Simulation summary

formula & case & method & carbon-13 contact hyperfine coupling [MHz] & ¹³C anisotropic hyperfine parameter b (A∥ = a + 2b) [MHz] & Voronoi atomic spin population ρ [electrons] \\
\hline
3C-SiC & (V$_{\mathrm{Si}}$ + P$_{\mathrm{Si}}$) complex, 3C polytype, charge 0, spin 3/2, about Cs symmetry, nucleus: C with 1 P at 1.75 Å and 2 Si at 1.86 Å, 3.4 Å from the atom with the most spin & DD-PBE0 on HSE06 geometries & 42.6 & 11.8 & 0.393 \\
diamond (C) & Ni$_{\mathrm{C}}$ center, charge -2, spin 1, about C3v symmetry, nucleus: C with 4 C at 1.52 to 1.55 Å, 3.97 Å from the atom with the most spin, mean of 3 alike & DD-PBE0 on HSE06 geometries & 5.68 & 0.71 & 0.009 \\